DFT results

Y12Co5Bi (space group Immm) by r2SCAN => net magnetic moment μ 0.00 μB per atom
Sc2FeAu (space group P4/mmm) by r2SCAN => net magnetic moment μ 0.26 μB per atom
C32H18F20O6U (space group P-1) by r2SCAN+rVV10 => net magnetic moment μ 0.00 μB per atom
Zr4Mn3Rh (space group Pmmm) by r2SCAN => net magnetic moment μ 0.86 μB per atom
Mn6Rh5Au (space group Immm) by r2SCAN => net magnetic moment μ 0.00 μB per atom
V5Se8 (space group C2/m) by r2SCAN => net magnetic moment μ 0.69 μB per atom
GdI3·9H2O (space group Pmmn) by r2SCAN+rVV10 => net magnetic moment μ 0.23 μB per atom
Sr2LaCoMnO7 (space group Cm) by r2SCAN+U => net magnetic moment μ 0.42 μB per atom